{"compound": "Cr(C6H6)2 (solid)", "system": "molecular crystal, space group Pa-3, 4 formula units per primitive cell", "method": "r2SCAN-D4//rev-vdW-DF2", "remark": "the same calculation in rev-vdW-DF2 missed its lab check on differences between like compounds; melting and decomposition are ignored; this method overstates metal-organics' vapor pressures, on average over tenfold", "log10 vapour pressure (Pa) at 25 °C": -0.6, "log10 vapour pressure (Pa) at 75 °C": 1.5, "log10 vapour pressure (Pa) at 125 °C": 3.0, "log10 vapour pressure (Pa) at 175 °C": 4.2, "temperature for a sublimation pressure of 1 Torr [K]": 368}
{"compound": "solid Al(C9H11F6N2O)(Me)2 (C9H11F6N2O has SMILES CN(C)CCN=C(C=C([O-])C(F)(F)F)C(F)(F)F)", "system": "molecular crystal, SG P21/c, 4 f.u./primitive cell, hypothetical packing from the In analog, disordered structure modeled as ordered", "method": "rev-vdW-DF2", "remark": "this method missed its lab check on differences between like compounds; melting and decomposition are ignored; this method overstates metal-organics' vapor pressures, on average over tenfold; this functional's sublimation energies depend on the pseudopotentials", "log10 vapour pressure (Pa) at 25 °C": -0.9, "log10 vapour pressure (Pa) at 75 °C": 1.7, "log10 vapour pressure (Pa) at 125 °C": 3.6, "temperature for a sublimation pressure of 1 Torr [K]": 358}
{"compound": "solid VOF3", "system": "layered structure, space group P21/c, 4 formula units per primitive cell", "method": "PBE0-D4//rev-vdW-DF2", "remark": "the same calculation in rev-vdW-DF2 missed its lab check on differences between like compounds; melting and decomposition are ignored; the volume may be wrong, to judge by measurements", "log10 vapour pressure (Pa) at -150 °C": -3.7, "log10 vapour pressure (Pa) at -100 °C": 1.8, "log10 vapour pressure (Pa) at -50 °C": 4.7, "log10 vapour pressure (Pa) at 25 °C": 7.3, "temperature for a sublimation pressure of 1 Torr [K]": 178}
{"compound": "SiBr4 (solid)", "system": "molecular crystal, space group Pa-3, 8 formula units per primitive cell", "method": "r2SCAN+rVV10//rev-vdW-DF2", "remark": "the same calculation in rev-vdW-DF2 missed its lab check on differences between like compounds; melting and decomposition are ignored", "log10 vapour pressure (Pa) at -50 °C": 0.5, "log10 vapour pressure (Pa) at 0 °C": 2.9, "log10 vapour pressure (Pa) at 25 °C": 3.8, "log10 vapour pressure (Pa) at 50 °C": 4.5, "temperature for a sublimation pressure of 1 Torr [K]": 254}
{"compound": "solid CH3BCl5NSi (SMILES CN(B(Cl)Cl)[Si](Cl)(Cl)Cl)", "system": "crystal of discrete molecules packed in P21/m, 2 f.u. in the primitive cell", "method": "r2SCAN-D4//rev-vdW-DF2", "remark": "the same calculation in rev-vdW-DF2 missed its lab check on differences between like compounds; melting and decomposition are ignored", "log10 vapour pressure (Pa) at 0 °C": 2.3, "log10 vapour pressure (Pa) at 25 °C": 3.4, "log10 vapour pressure (Pa) at 50 °C": 4.3, "log10 vapour pressure (Pa) at 100 °C": 5.7, "temperature for a sublimation pressure of 1 Torr [K]": 270}
{"compound": "solid C5H10Si (SMILES C#C[Si](C)(C)C)", "system": "molecular crystal, space group P21, 6 formula units per primitive cell", "method": "PBE0-D4//rev-vdW-DF2", "remark": "the same calculation in rev-vdW-DF2 missed its lab check on differences between like compounds; melting and decomposition are ignored", "log10 vapour pressure (Pa) at -100 °C": -0.6, "log10 vapour pressure (Pa) at -50 °C": 2.6, "log10 vapour pressure (Pa) at 0 °C": 4.7, "log10 vapour pressure (Pa) at 25 °C": 5.4, "temperature for a sublimation pressure of 1 Torr [K]": 213}
{"compound": "solid Sb4O6 (SMILES [O]1[Sb]2[O][Sb]3[O][Sb]1[O][Sb]([O]2)[O]3)", "system": "molecular crystal, space group Fd-3m, 2 formula units per primitive cell", "method": "r2SCAN-D4//rev-vdW-DF2", "remark": "the same calculation in rev-vdW-DF2 missed its lab check on differences between like compounds; melting and decomposition are ignored", "log10 vapour pressure (Pa) at 25 °C": -21.9, "log10 vapour pressure (Pa) at 550 °C": 1.5, "log10 vapour pressure (Pa) at 600 °C": 2.3, "log10 vapour pressure (Pa) at 650 °C": 2.9, "temperature for a sublimation pressure of 1 Torr [K]": 864}
{"compound": "solid In(C5H10NOS)(Et)2 (C5H10NOS has SMILES CCN(CC)C(=O)[S-])", "system": "molecules joined by long bonds, space group P21/c, 4 formula units per primitive cell", "method": "rev-vdW-DF2", "remark": "this method missed its lab check on differences between like compounds; melting and decomposition are ignored; this method overstates metal-organics' vapor pressures, on average over tenfold; this functional's sublimation energies depend on the pseudopotentials", "log10 vapour pressure (Pa) at 25 °C": -2.6, "log10 vapour pressure (Pa) at 50 °C": -0.9, "log10 vapour pressure (Pa) at 100 °C": 1.7, "log10 vapour pressure (Pa) at 150 °C": 3.7, "temperature for a sublimation pressure of 1 Torr [K]": 382}
{"compound": "solid Zr2(C6H18N4Si)2(NMe2)4 (C6H18N4Si has SMILES CN(C)[Si]([N-2])(N(C)C)N(C)C)", "system": "crystal of discrete molecules packed in C2/c, 2 f.u. in the primitive cell", "method": "rev-vdW-DF2", "remark": "this method missed its lab check on differences between like compounds; melting and decomposition are ignored; this method overstates metal-organics' vapor pressures, on average over tenfold; this functional's sublimation energies depend on the pseudopotentials", "log10 vapour pressure (Pa) at 25 °C": -9.9, "log10 vapour pressure (Pa) at 175 °C": 0.1, "log10 vapour pressure (Pa) at 225 °C": 2.0, "log10 vapour pressure (Pa) at 275 °C": 3.6, "temperature for a sublimation pressure of 1 Torr [K]": 501}
{"compound": "solid Ag(C10H10F7O2)(PEt3) (C10H10F7O2 has SMILES CC(C)(C)C(=O)C=C([O-])C(F)(F)C(F)(F)C(F)(F)F)", "system": "molecular crystal, space group Pbcn, 8 formula units per primitive cell", "method": "PBE0-D4//rev-vdW-DF2", "remark": "the same calculation in rev-vdW-DF2 missed its lab check on differences between like compounds; melting and decomposition are ignored; this method overstates metal-organics' vapor pressures, on average over tenfold; a very soft mode may overstate the entropy and pressure", "log10 vapour pressure (Pa) at 25 °C": -2.0, "log10 vapour pressure (Pa) at 100 °C": 2.3, "log10 vapour pressure (Pa) at 150 °C": 4.3, "log10 vapour pressure (Pa) at 200 °C": 5.8, "temperature for a sublimation pressure of 1 Torr [K]": 370}
{"compound": "solid Ru(C5H4Me)(CO)2Cl", "system": "molecular crystal, space group P21/c, 4 formula units per primitive cell", "method": "r2SCAN+rVV10//rev-vdW-DF2", "remark": "the same calculation in rev-vdW-DF2 missed its lab check on differences between like compounds; melting and decomposition are ignored", "log10 vapour pressure (Pa) at 25 °C": -2.6, "log10 vapour pressure (Pa) at 50 °C": -1.2, "log10 vapour pressure (Pa) at 100 °C": 1.0, "log10 vapour pressure (Pa) at 150 °C": 2.7, "temperature for a sublimation pressure of 1 Torr [K]": 404}
{"compound": "solid Ru(C5H4F)2 (C5H4F has SMILES Fc1cc[cH-]c1)", "system": "hypothetical molecular crystal, P21/c, primitive cell containing 4 f.u., structure prototype: the Fe analog", "method": "rev-vdW-DF2", "remark": "this method missed its lab check on differences between like compounds; melting and decomposition are ignored; this method overstates metal-organics' vapor pressures, on average over tenfold; this functional's sublimation energies depend on the pseudopotentials", "log10 vapour pressure (Pa) at 25 °C": -0.2, "log10 vapour pressure (Pa) at 75 °C": 2.1, "log10 vapour pressure (Pa) at 125 °C": 3.8, "temperature for a sublimation pressure of 1 Torr [K]": 348}
{"compound": "solid Al(thf)Cl3", "system": "molecular crystal, space group P21, hypothetical packing copied from the Ga analogue", "method": "rev-vdW-DF2", "remark": "this method missed its lab check on differences between like compounds; melting and decomposition are ignored; this method overstates metal-organics' vapor pressures, on average over tenfold; this functional's sublimation energies depend on the pseudopotentials", "log10 vapour pressure (Pa) at 25 °C": -2.1, "log10 vapour pressure (Pa) at 75 °C": 0.5, "log10 vapour pressure (Pa) at 125 °C": 2.3, "log10 vapour pressure (Pa) at 175 °C": 3.8, "temperature for a sublimation pressure of 1 Torr [K]": 392}
{"compound": "solid In2(C7H10F6NO2)2(Me)4 (C7H10F6NO2 has SMILES COCCNCC([O-])(C(F)(F)F)C(F)(F)F)", "system": "molecular crystal, space group P21/c, 2 formula units per primitive cell", "method": "r2SCAN+rVV10//rev-vdW-DF2", "remark": "the same calculation in rev-vdW-DF2 missed its lab check on differences between like compounds; melting and decomposition are ignored", "log10 vapour pressure (Pa) at 25 °C": -7.3, "log10 vapour pressure (Pa) at 100 °C": -2.3, "log10 vapour pressure (Pa) at 150 °C": 0.1, "log10 vapour pressure (Pa) at 200 °C": 1.9, "temperature for a sublimation pressure of 1 Torr [K]": 480}
{"compound": "solid In(C7H13N2)(Me)2 (C7H13N2 has SMILES CN=C(C)C=C(C)[N-]C)", "system": "molecular crystal, space group P21212, hypothetical packing copied from the Al analogue", "method": "r2SCAN-D4//rev-vdW-DF2", "remark": "the same calculation in rev-vdW-DF2 missed its lab check on differences between like compounds; melting and decomposition are ignored; this method overstates metal-organics' vapor pressures, on average over tenfold; the real compound may be bridged, and far less volatile; a very soft mode may overstate the entropy and pressure", "log10 vapour pressure (Pa) at 25 °C": 1.0, "log10 vapour pressure (Pa) at 75 °C": 3.2, "log10 vapour pressure (Pa) at 125 °C": 4.8, "temperature for a sublimation pressure of 1 Torr [K]": 322}
{"compound": "solid Ti2(C4H10Se2)Cl8 (C4H10Se2 has SMILES CC[Se][Se]CC)", "system": "molecules packed in space group P3121, Z(primitive) = 3", "method": "r2SCAN-D4//rev-vdW-DF2", "remark": "the same calculation in rev-vdW-DF2 missed its lab check on differences between like compounds; melting and decomposition are ignored; this method overstates metal-organics' vapor pressures, on average over tenfold", "log10 vapour pressure (Pa) at 25 °C": -3.6, "log10 vapour pressure (Pa) at 175 °C": 3.0, "log10 vapour pressure (Pa) at 225 °C": 4.3, "log10 vapour pressure (Pa) at 275 °C": 5.4, "temperature for a sublimation pressure of 1 Torr [K]": 419}
{"compound": "solid C4H16B2N2 (SMILES C[N+]1(C)[BH2-][N+](C)(C)[BH2-]1)", "system": "molecular crystal, space group P-1, 1 formula unit per primitive cell", "method": "PBE0-D4//rev-vdW-DF2", "remark": "the same calculation in rev-vdW-DF2 missed its lab check on differences between like compounds; melting and decomposition are ignored", "log10 vapour pressure (Pa) at -25 °C": 2.4, "log10 vapour pressure (Pa) at 25 °C": 4.4, "log10 vapour pressure (Pa) at 75 °C": 5.9, "temperature for a sublimation pressure of 1 Torr [K]": 243}
{"compound": "Co(acac)3 crystal", "system": "crystal of discrete molecules packed in P21/c, 4 f.u. in the primitive cell", "method": "PBE0-D4//rev-vdW-DF2", "remark": "the same calculation in rev-vdW-DF2 missed its lab check on differences between like compounds; melting and decomposition are ignored; this method overstates metal-organics' vapor pressures, on average over tenfold", "log10 vapour pressure (Pa) at 25 °C": -2.3, "log10 vapour pressure (Pa) at 100 °C": 2.1, "log10 vapour pressure (Pa) at 150 °C": 4.1, "log10 vapour pressure (Pa) at 200 °C": 5.6, "temperature for a sublimation pressure of 1 Torr [K]": 375}